Simulation summary

RPBE//rev-vdW-DF2 run on the reaction Ru(C2H5)Cp(CO)2* → Ru(cyclo[CCHCHCHCH])(C2H5)(CO)2* + H* on Ru(0001) precovered with 5.0 C2H5 per nm², 1.59 nm² cell (remark: the layer rearranges into a higher form than its reference, and a lower one may exist; the search may have missed a lower arrangement of the layer; the reactant is unbound in this method, so this means little) finished: intrinsic activation energy of the surface step, from the adsorbed reactant = 0.76 eV
RPBE//rev-vdW-DF2 run on the reaction OC(O)CFO* → OC(O)CO* + F* on Cu(111) finished: intrinsic activation energy of the surface step, from the adsorbed reactant = 1.55 eV
r2SCAN+rVV10//rev-vdW-DF2 run on elementary step Ir(CH₃C(O)CC(CH₃)O)(CO)₂* → Ir(CO)₂* + CH₃C(O)CC(CH₃)O* over the Ir(111) slab (remark: the same calculation in rev-vdW-DF2 missed its lab check) finished: intrinsic activation energy of the surface step, from the adsorbed reactant = 0.46 eV
r2SCAN+rVV10//rev-vdW-DF2 run on formation of 2 carbon adatoms from surface-bound C2 on the tungsten (110) face (remark: the same calculation in rev-vdW-DF2 missed its lab check) finished: intrinsic activation energy of the surface step, from the adsorbed reactant = 1.94 eV
rev-vdW-DF2 run on scission of surface-bound HCOOH into surface-bound HCO and OH on Mo(110) predosed with F to 10.7 atoms/nm², periodic surface cell of 1.12 square nanometres (remark: this method missed its lab check on clean surfaces' barriers; the layer rearranges into a higher form than its reference, and a lower one may exist; the layer has a lower arrangement that the search missed; the barrier may be too high, as the path starts above the reactants' lowest state) finished: intrinsic activation energy of the surface step, from the adsorbed reactant = 0.52 eV, reverse activation barrier from the separately adsorbed products = 2.06 eV
r2SCAN+rVV10//rev-vdW-DF2 run on the reaction SiHBr3* → SiHBr2* + Br* on Si-terminated hexagonal MoSi2(10-11) (remark: the same calculation in rev-vdW-DF2 missed its lab check; the saddle is mainly another motion than the bond's breaking; further bonds break past the saddle) finished: intrinsic activation energy of the surface step, from the adsorbed reactant = 0.33 eV, transition-state level on the energy profile, with the gas-phase reactant as zero = -0.19 eV
RPBE//rev-vdW-DF2 run on the reaction AlBrI2* → AlBrI* + I* on Al-terminated Al3Ti(110) finished: intrinsic activation energy of the surface step, from the adsorbed reactant = 0.02 eV, transition-state level on the energy profile, with the gas-phase reactant as zero = -1.31 eV
RPBE//rev-vdW-DF2 run on dissociation of adsorbed Ta(N(CH₃)₂)4 into adsorbed Ta(N(CH₃)₂)3 and N(CH₃)₂ on Al-terminated Al₃Ta(110) (remark: the barrier may be too low, as DFT didn't follow the whole path) finished: intrinsic activation energy of the surface step, from the adsorbed reactant = 0.51 eV
r2SCAN+rVV10//rev-vdW-DF2 run on the reaction Ta(CO)4* → Ta(CO)3* + CO* on Si-terminated TaSi2(10-12) (remark: the same calculation in rev-vdW-DF2 missed its lab check; the surface itself rearranges; the barrier may be too low, as DFT didn't follow the whole path) finished: intrinsic activation energy of the surface step, from the adsorbed reactant = 0.36 eV
RPBE//rev-vdW-DF2 run on CoCl₂(ads) → CoCl(ads) + Cl(ads) on the Co(0001) surface (remark: it probably has a faster way to split) finished: intrinsic activation energy of the surface step, from the adsorbed reactant = 0.29 eV, transition-state level on the energy profile, with the gas-phase reactant as zero = -1.71 eV
RPBE//rev-vdW-DF2 run on SiH₂Cl(a) → SiH₂(a) + Cl(a) on NiSi(111)-Ni/Si finished: intrinsic activation energy of the surface step, from the adsorbed reactant = 0.54 eV
rev-vdW-DF2 run on reaction Ir(acac)(CO)2* → Ir(acac)(CO)* + CO* on Al/Ir-terminated IrAl(110), acac: acetylacetonate (remark: this method missed its lab check) finished: intrinsic activation energy of the surface step, from the adsorbed reactant = 0.53 eV, transition-state level on the energy profile, with the gas-phase reactant as zero = -2.19 eV
optB88-vdW//rev-vdW-DF2 run on cleavage of CHNC* into CH* and CN* on δ-Ni₂Si(100) terminated by Ni (axis convention b < a < c) (remark: the same calculation in rev-vdW-DF2 missed its lab check) finished: intrinsic activation energy of the surface step, from the adsorbed reactant = 0.71 eV
rev-vdW-DF2 run on CH₃CH₂CH(ads) → CH₃CH₂C(ads) + H(ads) on the Rh(211) surface (remark: this method missed its lab check) finished: intrinsic activation energy of the surface step, from the adsorbed reactant = 0.20 eV
r2SCAN+rVV10//rev-vdW-DF2 run on CH₂CHCHC_ads → CHCHCHC_ads + H_ads on silicon-terminated TiSi₂(111) with the C54 structure (remark: the same calculation in rev-vdW-DF2 missed its lab check; the surface itself rearranges) finished: intrinsic activation energy of the surface step, from the adsorbed reactant = 0.88 eV
RPBE//rev-vdW-DF2 run on the reaction Ru(CH3CH(CH2)CH3)Cl3* → RuCl3* + CH3CH(CH2)CH3* on Al-terminated RuAl(100) finished: intrinsic activation energy of the surface step, from the adsorbed reactant = 1.24 eV
optB88-vdW//rev-vdW-DF2 run on surface reaction C₂H₅(a) → CH₃(a) + CH₂(a) on Si-terminated MnP-structured RhSi(011) (axes b < a < c) (remark: the same calculation in rev-vdW-DF2 missed its lab check) finished: intrinsic activation energy of the surface step, from the adsorbed reactant = 2.29 eV
r2SCAN+rVV10//rev-vdW-DF2 run on reaction Ni(acac)2* → Ni(acac)* + acac* on Al/Ni-terminated NiAl(110) precovered with 12.2 Al per nm², 1.64 nm² cell, acac: acetylacetonate (remark: the same calculation in rev-vdW-DF2 missed its lab check on clean surfaces' barriers; an adsorbed state may be short-lived; the barrier may be far too high, as the path may not begin at the reactant's lowest pose; the saddle has no imaginary mode on a rigid slab; the saddle is mainly another motion than the bond's breaking) finished: intrinsic activation energy of the surface step, from the adsorbed reactant = 0.14 eV
RPBE//rev-vdW-DF2 run on CH₃C(O)CHC(CH₂)O(ads) → CH₃C(O)CHCCH₂(ads) + O(ads) on Si-terminated PtSi(011) (axes b < a < c) finished: intrinsic activation energy of the surface step, from the adsorbed reactant = 1.09 eV
optB88-vdW//rev-vdW-DF2 run on scission of surface-bound Ti(NH)Br₄ into surface-bound TiBr₄ and NH on the N/Ti termination of TiN(100) (remark: the same calculation in rev-vdW-DF2 missed its lab check) finished: intrinsic activation energy of the surface step, from the adsorbed reactant = 2.13 eV
rev-vdW-DF2 run on the reaction MoO2(NH3)Cl2* → MoO2(NH3)Cl* + Cl* on Mo/N-terminated β-Mo2N(001) (remark: this method missed its lab check) finished: intrinsic activation energy of the surface step, from the adsorbed reactant = 0.38 eV
RPBE//rev-vdW-DF2 run on the reaction SiHCl2* → SiCl2* + H* on Si-terminated Mo3Si(110) finished: intrinsic activation energy of the surface step, from the adsorbed reactant = 0.54 eV
rev-vdW-DF2 run on the reaction cyclo[CH(SiH2)CHCHCHCH]* → (Cp)* + SiH2* on Si-terminated ZrSi2(021) (axes c < a < b) (remark: this method missed its lab check) finished: intrinsic activation energy of the surface step, from the adsorbed reactant = 0.72 eV